Simulation summary

GGA-PBE run on WMoO₆ (P4mm, tetragonal), at 4.5 GPa finished: lattice constant a = 5.303 Å, lattice constant c = 3.963 Å, density = 5.598 g/cm³, mean distance to the nearest neighbour = 1.818 Å, shortest distance from O to its first shell of neighbours = 1.718 Å, longest distance from O to its first shell of neighbours = 1.901 Å
GGA-PBEsol run on SiC (P3m1, trigonal) (remark: doubtful: it includes the strain energy of another functional's geometry) finished: energy relative to the wurtzite structure = -2.13 meV/atom
HSE06@PBE run on K₂LaLuTe₄ (C2/m, monoclinic) finished: computed smallest direct gap = 2.138 eV
GGA-PBEsol run on HfWO₄ (P2₁, monoclinic) (remark: doubtful: it includes the strain energy of another functional's geometry) finished: formation energy = -2.6 eV per atom
r²SCAN run on Pt₃NiGe₂Si₂ (Pm, monoclinic), -1.2% uniaxial deformation along [001] finished: density of states within about 0.4 eV of the Fermi level = 0.271 states/eV per atom, energy relative to the unstrained cell = 1.011 meV/atom, uniaxial stress, positive in tension = -1.873 GPa
PET-OMat-S (machine-learned potential) run on KMgAs (P4/nmm), on the lattice of KMgSb (remark: without LO-TO splitting) finished: highest zone-center phonon frequency = 257 cm⁻¹
GGA-PBEsol run on HfGeO₄ (P4̄m2, tetragonal) (remark: doubtful) finished: hole mass (harmonic mean over directions) = 1.665 m_e
PET-OMAD-S+D3(BJ) (machine-learned potential) run on InB₅N₆ (P6̄2m, hexagonal) finished: volume = 10 Å³ per atom
WC run on LaBiAl₂O₆ (R32, rhombohedral), -1.5% biaxial strain parallel to (0001) finished: computed band gap = 2.6 eV
GFN1-xTB (tight binding) run on Ga₈P₇Sb (Cm, monoclinic), +3% uniaxial deformation along [010] finished: volume = 24 Å³ per atom
GGA-PBEsol run on cubic Li3Bi (Fm-3m), +1.2% biaxial strain in the (001) plane finished: lowest optical phonon at the zone centre (negative if imaginary) = 159.3 cm⁻¹
GW (G0W0 from PBE) run on trigonal Li₂ZrF₆ finished: computed smallest direct gap = 11.05 eV
LDA run on SnHfGe₂ (P4̄m2, tetragonal) (remark: doubtful: it includes the strain energy of another functional's geometry) finished: formation energy = 0.3 eV per atom
PET-OMat-S (machine-learned potential) run on HfTaSe₄, 2D sheet, -3% equibiaxial in-plane strain finished: lowest optical phonon at the zone centre (negative if imaginary) = 74.03 cm⁻¹
GGA-PBEsol run on Ti₂ScBiO₆ (R3, rhombohedral) finished: formation energy = -2.7 eV per atom
GGA-PBE run on MnZn (Pm-3m) (remark: not the ground state) finished: density of states within about 0.2 eV of the Fermi level = 0.561 states/eV per atom, mean Fermi velocity = 3.229 10⁵ m/s, spin polarisation near the Fermi level = -3.72 %, elastic constant C11 = 93.29 GPa, elastic constant C12 = 111.2 GPa, elastic constant C44 = 107.5 GPa
GGA-PBE run on alpha-cristobalite SiO2 (P41212) finished: mean electron effective mass = 0.72 electron masses [experiment: SiO2 (amorphous): electron mass = 0.5 m_e (film, tunnelling effective mass, thermally grown thin oxide, Fowler-Nordheim tunnelling)]
GGA-PBEsol run on PbSe, sheet, +0.5% uniaxial strain in its plane, at right angles to a shortest lattice vector finished: ionization potential = 4.4 eV
PET-OMat-S (machine-learned potential) run on MnMoO₄ (Cmmm, orthorhombic), +1% biaxial strain parallel to (010) (remark: doubtful: it relaxed to a cell whose proportions differ from the given one's by over 8%) finished: energy relative to the unstrained cell = 11.15 meV/atom, mean in-plane stress, positive in tension = -4.743 GPa
HSE06@PBE run on AgYS₂ (R3̄m, rhombohedral), constrained to the NaYS₂ lattice finished: computed band gap = 3.2 eV
r²SCAN run on Na2CO3 (C2/m), -1.5% biaxial strain in the (001) plane finished: mean electron effective mass = 0.61 electron masses
PET-MAD-S 1.6 (machine-learned potential) run on MgCuF₃ (P2/m, monoclinic) finished: shear modulus (Hill average) = 25.81 GPa, Young's modulus (Hill average) = 67.44 GPa, Poisson's ratio (Hill average) = 0.306, longitudinal speed of sound in a polycrystal = 4.855 km/s, transverse speed of sound in a polycrystal = 2.565 km/s, elastic Debye temperature = 370.2 K
MACE-MPA-0 (machine-learned potential) run on Cu3HgC (Pm-3m), +2.4% biaxial strain in the (001) plane, other dimensions held finished: lowest optical phonon at the zone centre (negative if imaginary) = 75.16 cm⁻¹
r²SCAN+D3(BJ) run on RuO₄ (C2/c, monoclinic), at 2 GPa finished: lattice constant a = 8.890 Å, lattice constant b = 4.171 Å, lattice constant c = 8.036 Å, density = 4.119 g/cm³, mean distance to the nearest neighbour = 1.687 Å, shortest distance from O to its first shell of neighbours = 1.687 Å [experiment: RuO4 (monoclinic, C2/c) at ambient pressure: density = 3.29 g/cm³ (298 K)]